Calculated properties

Formula	Case	Functional	Remark	Activation barrier from the adsorbed reactant [eV]	Reverse activation barrier from the separately adsorbed products [eV]	Energy of the transition state less that on the clean surface, both relative to the gas [eV]
surface reaction HCOOH(ads) → HCO(ads) + OH(ads) on PF3-covered Ru(0001) (2.9 PF3 per nm²)	1.02 nm² cell	optB88-vdW//rev-vdW-DF2	the same calculation in rev-vdW-DF2 missed its lab check on clean surfaces' barriers	0.41	0.74	0.00